First-principles data

1. Pt₄S₄Se₃Te in Pm, neutral S-on-Pt antisite defect (SPt) (site 2 of 4), 24 atoms per supercell: r2SCAN+D3(BJ) density of states within about 0.4 eV of the Fermi level 0.178 states/eV per atom
2. Cd₃ZnS₃Se in Amm2, neutral Cd self-interstitial (Cdᵢ), 32 atoms per supercell: HSE06 largest shift of a host atom 1.607 Å
3. Sc₂TaNbO₈ in C2, neutral O vacancy defect (VO) (site 2 of 4), 24 atoms per supercell: sX-LDA calculated widest gap near the Fermi level 3.429 eV, calculated gap between filled and empty levels 1.237 eV
4. FeCo5 in P-3m1: EAM (force field) volume 11.2 Å³ per atom
5. A15 Cr₃Rh, Be on the Cr site (BeCr), 1 in every 24 substituted: MACE-MPA-0 (machine-learned potential) (remark: doubtful: the cells may differ in a second way, such as a distortion that only some of them made, so their differences needn't come from the stated change) substitution energy -0.30 eV
6. KH2CoPO5 in Pmn21, As substituting for P, 1 in 4: HISS calculated widest gap near the Fermi level 6.025 eV, calculated gap between filled and empty levels 6.025 eV, net spin moment of the cell 12 μB, largest spin moment on one atom 2.731 μB
7. Hf₂Si(101̄0) in P6̄2m, 18.8 Å thin film: HSEsol work function 3.90 eV
8. PdCoGe in P-62m, neutral Co-on-Ge antisite (next to 3 Co, 2 Ge and 6 Pd), 27-atom cell, from the pure elements: LDA (remark: not the ground state; doubtful: it includes the strain energy of another functional's geometry) formation energy 2.02 eV